| compound | case | functional | d_avg of the bonds involved in the stretching mode [Å] |
|---|---|---|---|
| alpha-cristobalite SiO2 (101) surface carrying 4.9 × 10¹⁴ single silanols/cm² | band of the symmetric C-H stretch of CH3 bonded to Si (3 modes per cell) at the reacting site before the step O-SiMe3* + Sn(NMe2)4 → O-Sn(NMe2)3* + SiMe3(NMe2) (earlier: SiMe3(NMe2) binds at O-H and loses NMe2 as HNMe2), 1.6 nm² surface cell | PBEsol | 1.104 |